HfO2 (amorphous, 6.7 surface F per nm²), F atom (bonded to 2 Hf of the surface) of reacted ClF3 (split into ClF2 (on Hf) and F (on Hf)), θ = 0.84 nm⁻²
functional: HSE06 ΔSCF on r2SCAN+rVV10 geometries
remark: its lab check passed, but had no case like this; one small patch, and a learned potential made the glass; the surface is metastable, as it has a lower form; other products may be lower
F 1s BE (vs. E_vac of the adsorbate-free surface, one-point calibration to experiment): 689.92 eV